Simulation summary

Compound & Case & Functional & Remark & Result \\
\hline
Sb_2/m-HfO$_{2}$($\bar{1}$11) with 2.3 terminal OH/nm² and 2.3 bridging OH/nm² & minimum-energy configuration found, non-reacted with the surface & HSE06+D3(BJ)//r2SCAN+rVV10 & the same calculation in r2SCAN+rVV10 missed its lab check & binding energy per atom relative to isolated adatoms (positive = bound) 1.07 eV; energy required to detach a single atom from the cluster onto the bare surface as an isolated adatom 2.14 eV; per-atom atomization energy of the supported cluster, to free atoms and the bare surface 2.13 eV \\
otherwise H-covered Ge(001)-2×1 & reaction SiH3CH3(g) → SiH3* + CH3* (dissociative adsorption; SiH3 goes to the Sn atom and CH3 to the Ge atom) at the two atoms of one dimer (bare Ge and bare Sn), 2.56 nm² cell & r2SCAN+rVV10 & this method missed its lab check on barriers; the saddle covers only part of the step & ΔE‡ (from the adsorbed state) 1.43 eV; apparent barrier referenced to separated reactants 0.92 eV \\
initially adsorbate-free monoclinic ZrO$_{2}$($\bar{1}$11) after uptake of 10.5 HBr per nm² & A = 1.33 nm² per surface cell & RPBE//r2SCAN+rVV10 & a rebuilt layer, which a real surface needn't reach & shift of the vacuum level from the unmodified surface, relative to the potential deep in the slab 0.67 eV \\
amorphous oxide with a metal composition of In:Ga:Zn = 3:1:1 & O atom (neighbours In at 2.05 Å (which has 6 O), In at 2.05 Å (6 O), In at 2.11 Å (6 O)), undefected host, quenched structure no. 7 & r2SCAN ΔSCF & not checked against measurements; a learned potential made the glass & O 1s BE shift vs. mean O BE of the defect-free film -0.23 eV \\